Q: What does r²SCAN on HSE06 geometries give for a defect pair of substitutional Pt and substitutional Sn in Si (charge +1, spin 1/2, about Cs symmetry, nucleus: Pt with 3 Si at 2.34 to 2.35 Å and 1 Sn at 2.59 Å, part of the defect, 2.35 Å from the atom with the most spin)?
A: The local spin population from Voronoi analysis is 0.174 electrons.

Task: estimate the r²SCAN+rVV10 result for the band of the O-H stretch of OH bonded to Si (one mode per cell) at the reacting site before the step O-Hf(C5H5)(OH)2* + H2O → O-Hf(OH)3* + CpH (earlier: HfCp(NMe2)3 binds at O-H and loses NMe2 as HNMe2, then H2O replaces the grafted group's NMe2 with OH, releasing HNMe2 (twice)) on OH-terminated α-cristobalite SiO2(101) with 4.9 single Si-OH groups per nm² (1.6 nm² cell).
Answer: d_avg of the bonds involved in the stretching mode 0.964 Å and Cartesian IFC between the bonded atoms in the bond direction 49.0 eV/Å²

Task: estimate the RPBE + transition-state theory with a kT/h prefactor result for a Ga dangling bond (backed by three N) near the interface of SiO2 on the polar faces of GaN (0.7 Å into the GaN from interface 1, the Ga face, (0001), of GaN against SiO2, total charge 0, reaction: among the atoms of Ga-H + HCl, a step that breaks Ga-H and O-H and forms Ga-Cl and H-H) (remark: one path at one site in one model; a more direct path may be much lower; not checked against measurements).
Answer: log10 k_f (k_f in s⁻¹, ZPE-corrected) at 125 °C 8.8, log10 k_f (k_f in s⁻¹, ZPE-corrected) at 400 °C 10.7, log10 k_r (s⁻¹, ZPE-corrected, T = 125 °C) 7.1 and log10 k_r (s⁻¹, ZPE-corrected, T = 400 °C) 9.7

Q: What does r²SCAN+rVV10 on rescaled rev-vdW-DF2 geometries give for subsurface N interstitial in Cu(111) (the most weakly bound atom of an adsorbed layer of 5.9 N atoms/nm² (3 per cell), with the others left on the surface, most stable site 2.15 to 4.3 Å deep) (remark: the same calculation in rev-vdW-DF2 missed its lab check on pure metals; this atom moved to a lower site on the surface, so it may no longer be the most weakly bound; a whole plane shifted sideways, so it may depend on the slab's size; reference state: metastable, as a structure with two adatoms bonded lies lower)?
A: The energy with respect to surface-adsorbed N is 0.54 eV.

Q: What does HSE06 on r²SCAN geometries give for an O atom (bonded to 1 In and 2 Ga; 3.07 Å from the defect) at an O vacancy (charge +2; the missing O was bonded to 1 In and 2 Ga; nearest metals Ga at 2.2 Å, In at 2.3 Å, Ga at 2.7 Å, Ga at 2.9 Å and Ga at 3.3 Å) in amorphous In-Ga-O with In:Ga = 1:5 (remark: such values missed their lab check; a learned potential made the glass)?
A: The ¹⁷O quadrupole coupling constant (C_Q) is 5.96 MHz.

Q: What does r2SCAN meta-GGA give for an O atom (bonded to 2 In, 1 Ga and 1 Zn; 2.76 Å from the defect) at interstitial H (charge -1; as a hydroxyl; nearest metals Zn at 2.6 Å, Zn at 2.7 Å, In at 2.7 Å, Ga at 3.0 Å and Zn at 3.2 Å) in amorphous oxide with a metal composition of In:Ga:Zn = 2:1:2 (remark: such values missed their lab check; a learned potential made the glass; it may ionize in a larger cell; metals trap two of the electrons, and in HSE06 such forms are almost never as stable as charge +1; includes a lasting rearrangement of the glass)?
A: The ¹⁷O quadrupole coupling constant (C_Q) is 2.25 MHz and the EFG asymmetry parameter η is 0.51.

Task: estimate the B3LYP-D4/C-PCM result for the aqueous reaction in which the ClO⁻ anion oxidizes the silicon–germanium bond of the SiGe model cluster SiH(GeH3)2-GeH3 (3 further explicit waters, etchant at 1 mol/L, multistep oxidation) (remark: this method missed its lab check; only the oxidant's O transfer was searched, and its Cl transfer may be much faster; ωB97M-V's barriers for Ge and SiGe are far above those from measured etch rates).
Answer: Gibbs free energy at 25 °C of the upper point relative to the lower point (points taken from the ωB97M-V barrier) 59.7 kJ mol⁻¹

Q: What does rev-vdW-DF2 give for an ordered monolayer of the alkyne C14H26 (R-C≡CH → RCC* + ½ H2, R = dodecyl) on bare Al(111) substrate (3.63 molecules per nm², 1 per cell) (remark: this kind of calculation missed its lab check)?
A: The ML thickness (top atom of uncoated substrate to top atom of film, leaving out H) is 12.3 Å.

Q: What does r2SCAN meta-GGA give for a Ta atom (bonded to 1 O at 2.04 Å and 5 N at 2.07 to 2.31 Å; bonded to the added O; 2.1 Å into the electrode from the electrode's outer plane) at interstitial O (3.3 Å into the electrode from the electrode's outer plane) in a stack of TaN(001)/amorphous SiO2/TaN(001) with an excess of 4.0 O atoms nm⁻² (remark: one small model of the interface; includes a wider rearrangement of the stack)?
A: The ground-state net Bader charge on the tantalum atom is 2.00 e.

Q: What does HSE06 hybrid DFT give for a defect pair of Al replacing Hf and Si replacing Hf in m-HfO2 (charge 0, spin 1/2, about C1 symmetry, nucleus: Hf with 7 O at 2.05 to 2.20 Å, 2.2 Å from the atom with the most spin) (remark: a lower, rearranged state exists; the isotropic part lacks core polarization)?
A: The ¹⁷⁷Hf principal hyperfine coupling constant (smallest in magnitude) is -17.1 MHz, the principal component of A(¹⁷⁷Hf) with the second-largest magnitude is -17.7 MHz and the ¹⁷⁷Hf HFC principal value A_ii (greatest in magnitude) is -20.2 MHz.

Task: estimate the DFT (PBEsol) result for the band of the symmetric C-H stretch of CH3 bonded to N (mixed with the C-H stretch of CH2 bonded to C and N; the higher in wavenumber of 2 such; one mode per cell) at the reacting site after the step Ge-H* + Hf(NEtMe)4 → Ge-Hf(NEtMe)3* + HNEtMe on H/Ge(100)-(2×1) at 1 ML coverage (one H on each dimerized Ge) (1.3 nm² cell) (remark: not checked against measurements; the product may have lower forms).
Answer: surface-normal component of the infrared intensity per cell 0.3 km/mol

Task: estimate the DFT (PBEsol) result for hexagonal Co [#194] (in uniaxial strain normal to (10-10), lateral lattice held) (remark: past the first instability in PBEsol).
Answer: true stress at 15% elongation 34.0 GPa, true stress at 18% elongation 36.1 GPa, true stress at 21% elongation 37.5 GPa, true stress at 24% elongation 38.3 GPa, true stress at 27% elongation 38.7 GPa and true stress at 30% elongation 38.7 GPa

Task: estimate the r2SCAN meta-GGA result for ZnO [P63mc] (wurtzite structure, under a constant hydrostatic tension of 2 GPa, in tension along [2-1-10], other stresses relaxed, stress and strain counted from the hydrostatic state) (remark: not checked against measurements).
Answer: ideal tensile strength (ITS, first local maximum in true stress) 17.3 GPa and engineering tensile strain at peak stress 18.2 %

Q: What does RPBE//rev-vdW-DF2 give for WCl6 adsorbed on Si-terminated tetragonal WSi2(112) precovered with 14.5 Si per nm² (1.24 nm² cell) (remark: the same calculation in rev-vdW-DF2 missed its lab check on clean surfaces; the layer rearranges into a lower form than its reference; an adsorbed state may be short-lived; the search may have missed a lower arrangement of the layer)?
A: The adsorption energy E_ads (negative = bound) is -1.16 eV and the ΔΔE_ads vs. clean surface (positive = weaker binding) is 0.13 eV.

Q: What does r2SCAN meta-GGA give for a defect pair of F replacing O and N replacing O in bixbyite Sc2O3 (charge -1, C1 symmetry, local vibrational mode: the only one, mainly a stretch of Sc-N) (remark: its lab check passed, but had no case like this; may lie within the host's longitudinal optical band)?
A: The harmonic vibrational frequency is 737 cm-1 and the ν̃_harm (¹⁴N → ¹⁵N at the defect's N) is 723 cm-1.

Q: What does r²SCAN+rVV10 give for BeO (wurtzite), Zn content 25% of cation sites (stress-free, one quasi-random Be36Zn12O48 cell) (remark: not checked against measurements)?
A: The ε_⊥^S (static, E ⊥ c) is 7.72, the static dielectric constant parallel to c at constant strain, ε_∥^S is 8.58, the high-frequency dielectric constant perpendicular to the c axis is 3.24 and the high-frequency dielectric constant parallel to the c axis is 3.31.

Q: What does HSE06 on r²SCAN geometries give for an O atom (bonded to 3 Ga at 1.83 to 1.90 Å) in amorphous Ga-Zn oxide (Ga:Zn = 1:1) (defect-free, quenched sample 6) (remark: such values missed their lab check; a learned potential made the glass)?
A: The ¹⁷O quadrupole coupling constant (C_Q) is 5.78 MHz.

Q: What does r2SCAN meta-GGA give for an O atom (bonded to 1 In and 2 Ga; 2.99 Å from the defect) at an O vacancy holding one H (charge +1; as H on metal; the missing O was bonded to 1 In, 1 Ga and 1 Zn; nearest metals Ga at 1.8 Å, Zn at 1.9 Å, In at 2.3 Å, Ga at 3.2 Å and Ga at 3.5 Å) in amorphous oxide with a metal composition of In:Ga:Zn = 3:2:1 (remark: such values missed their lab check; a learned potential made the glass; the sign means little, as η is near 1)?
A: The ¹⁷O quadrupole coupling constant (C_Q) is 4.39 MHz and the EFG asymmetry parameter η is 0.93.

Q: What does HISS + one-dimensional multiphonon theory with HSE06 coupling give for C on O's site in rutile SnO2 [P42/mnm] (net spin 0 μB at charge +4 and 1 μB at charge +3, in a metastable form at charge +4 and +3) (remark: it has rearranged away from the named sites; one charge is never the lowest (negative U); the same atoms are lower as another defect; an unsure charge correction; from an extrapolated curve; such values missed their lab check badly, and real capture can be far faster)?
A: The electron-capture cross section of the +4 charge state at 300 K, direct multiphonon process is 1.3e-13 cm².

Q: What does HSE06 + a hydrogenic model with r²SCAN's band mass give for Ca replacing As in monoclinic As2Se3 [#12] (on the 4i site with 6 Se neighbours at a mean 2.68 Å) (remark: this method missed its lab check)?
A: The charge-state transition level (0/-) referenced to the VBM is 0.00 eV and the charge-state transition level (0/-) under the CBM is 1.02 eV.

Q: What does r²SCAN ΔSCF on r²SCAN+rVV10 geometries give for a C atom (in C5H4; bonded to H and 2 C, and to W of the surface; one of 2 alike) of the adsorbed product of the step C5H5* → C5H4* + H* (earlier: Cp is adsorbed alone) on adsorbate-free W(110) (coverage 0.88 per nm²) (remark: its lab check passed, but had no case like this; the product may have lower forms)?
A: The C 1s binding energy (referenced to the Fermi level, calibrated to one measured line) is 284.73 eV.

Q: What does HSE06 hybrid DFT give for vanadium (V, which isn't a vacancy) on Mg's site in MgO [Fm-3m] (charge +2, spin 1/2, about D4h symmetry, nucleus: O with 6 Mg at 2.06 to 2.12 Å, 4.68 Å from the atom with the most spin, mean of 8 alike)?
A: The principal component of A(¹⁷O) with the smallest absolute value is -0.05 MHz, the principal component of A(¹⁷O) with the second-largest magnitude is -0.05 MHz, the principal component of A(¹⁷O) with the largest absolute value is -0.58 MHz and the core correction A_1c to the ¹⁷O Fermi-contact hyperfine coupling is 0.05 MHz.

Task: estimate the BEEF-vdW + harmonic transition-state theory on rescaled rev-vdW-DF2 geometries and vibrations result for outward diffusion of F at the Co/Si-terminated CoSi2(110) surface (the most weakly bound atom of an adsorbed layer of 4.9 F atoms/nm² (4 per cell), with the others left on the surface, from its most stable site 2.15 to 4.3 Å deep to that up to 2.15 Å deep) (remark: not checked against measurements; metastable, as a structure with another adatom moved lies lower).
Answer: log₁₀(k/s⁻¹) at 200 °C 4.0, log₁₀(k/s⁻¹) at 300 °C 5.5 and log₁₀(k/s⁻¹) at 400 °C 6.6

Q: What does r2SCAN meta-GGA give for amorphous Ta40W35Si25 with one added V atom (relaxed from the largest voids, mean over sites) (remark: a learned potential made the glass)?
A: The Bader charge of V at the transition state of the easiest hop is 0.51 e, the QTAIM atomic volume of V at the saddle point of the hop with the smallest migration barrier is 11.3 Å3, the local moment on the V atom at the top of the lowest migration barrier is 0 μB and the distance from V to its nearest atom at the easiest hop's saddle is 2.33 Å.